crystal; space group; measured; theory; remark; magnetic moment [μB per atom]
O3-type NaCrS₂; No. 166; -; r²SCAN+rVV10; the magnetic order is undecided; 0.75
Ni₁₉Ge₁₂; No. 5; -; r²SCAN; -; 0.00
La₇Pd₃; No. 186; -; r²SCAN; -; 0.00
Cs₁₂Pb₁₁CrBr₂₄Cl₁₂; No. 2; -; r²SCAN; the magnetic order is undecided; 0.07
Rb₂Ti₂Se₅; No. 12; -; r²SCAN+rVV10; -; 0.00
rhombohedral LaFeO₃; -; LaFeO3 (orthorhombic perovskite, Pnma): saturation moment per atom 0.0088 μB (single crystal, in a saturating field, weak ferromagnetic moment of canted antiferromagnet, bulk); HSE; -; 0.00
Cu₅V₂O₁₀; No. 2; -; r²SCAN+U+rVV10; the magnetic order is undecided; 0.00
Cu₂ZnGeTeS₃; No. 8; -; r²SCAN; -; 0.00
NaTaO₃; No. 161; -; r²SCAN; -; 0.00
SmNi2Sn2; P4/nmm; -; r²SCAN; 4f moments left out; 0.00
Ba₂Mg₅Pb₃; No. 72; -; r²SCAN; -; 0.00
KPtIn₃; No. 62; -; r²SCAN+rVV10; -; 0.00
LaZr₄Se₈; No. 166; -; r²SCAN; -; 0.00
Ge₅Te₆; No. 12; -; r²SCAN; -; 0.00
garnet-type Mg₃Al₂Ge₃O₁₂; -; -; r²SCAN; -; 0.00
MgSb₄Te₇; No. 164; -; r²SCAN; -; 0.00
monoclinic K₂SnBr₆; -; -; r²SCAN+rVV10; -; 0.00
Cu₂HgSnSeS₃; No. 8; -; HSE06+D3; -; 0.00
Zn₂SiO₄-III; No. 62; -; r²SCAN; -; 0.00
Ca(AsF6)2; P-4m2; -; HSE06+D3; -; 0.00
Ca₂Mg₂Ga₁₅; No. 166; -; r²SCAN; -; 0.00
DyWB₄; No. 55; -; HSE; 4f moments left out; 0.00
Ta2As4O11; P-1; -; r²SCAN; -; 0.00
CeAsO; No. 139; -; r²SCAN; the magnetic order is undecided; 0.24